Simulation summary

At the DFT-PBEsol level, substitutional In on the Sn site ($\mathrm{In_{Sn}}$) in normal spinel Mg$_2$SnO$_4$ (1-in-4 replacement) (remark: doubtful: the moment doesn't fit the electron count, so bands are partly filled on this k-mesh) shows a net spin magnetic moment per cell of 0.729 μB and a largest atomic spin magnetic moment of 0.101 μB.
At the PBE+D3(BJ) level, substitutional Sb on the S site ($\mathrm{Sb_{S}}$) in HfSSe (space group P-3m1) (1-in-8 replacement) (remark: doubtful) shows a net spin magnetic moment per cell of 0.445 μB and a largest atomic spin magnetic moment of 0.098 μB.
At the HSEsol level, substitutional Au on the Zn site ($\mathrm{Au_{Zn}}$) in MgZnTe$_2$ (space group P-4m2) (1-in-8 replacement) (remark: doubtful) shows a net spin magnetic moment per cell of 1 μB.
According to LDA+U, Ti substituting for Y in YNbO4 (space group P2/c) (1 in 4) has a net spin magnetic moment per cell of 1 μB and a largest atomic spin magnetic moment of 0.908 μB.
According to DFT-r2SCAN, a neutral O interstitial in tetragonal PdO (space group P42/mmc) (32-atom cell) (remark: doubtful: the moment doesn't fit the electron count, so bands are partly filled on this k-mesh) has a net spin magnetic moment per cell of 1.002 μB and a largest atomic spin magnetic moment of 0.208 μB.
According to DFT-PBEsol, a neutral La vacancy ($\mathrm{V_{La}}$) in LaYO$_3$ (space group P2/m) (30-atom simulation cell) has a net spin magnetic moment per cell of 1 μB and a largest atomic spin magnetic moment of 0.175 μB.
According to DFT-PBEsol, substitutional Hf on the Ta site ($\mathrm{Hf_{Ta}}$) in TaNbCo$_4$ (space group F-43m) (1-in-4 replacement) (remark: doubtful) has a net spin magnetic moment per cell of 4.168 μB.
According to PBE+D3(BJ), substitutional Ti on the vanadium site ($\mathrm{Ti_{V}}$) in SbVS$_4$ (space group P-6m2) (1-in-4 replacement) (remark: doubtful) has a net spin magnetic moment per cell of 3.262 μB and a largest atomic spin magnetic moment of 0.966 μB.
At the DFT-PBE level, a neutral W-on-Mg antisite defect ($\mathrm{W_{Mg}}$) in double perovskite Sr$_2$MgWO$_6$ (space group I4/m) (40-atom simulation cell) (remark: doubtful) shows a net spin magnetic moment per cell of 2 μB and a largest atomic spin magnetic moment of 0.536 μB.
According to DFT-PBE, substitutional Cu on the Cd site ($\mathrm{Cu_{Cd}}$) (site 4 of 4) in Cd$_4$S$_3$Se (space group P3m1) (1-in-16 replacement) (remark: doubtful) has a net spin magnetic moment per cell of 0.325 μB and a largest atomic spin magnetic moment of 0.110 μB.
At the PBE+D4 level, a neutral Al vacancy (site 4 of 4) in Ga2Al4PAs5 (space group Cm) (36-atom cell) (remark: doubtful) shows a net spin magnetic moment per cell of 0.250 μB and a largest atomic spin magnetic moment of 0.096 μB.
According to DFT-PBE, Li substituting for Ni in NiCO3 (space group R-3c) (1 in 8) has a net spin magnetic moment per cell of 1.002 μB and a largest atomic spin magnetic moment of 1.589 μB.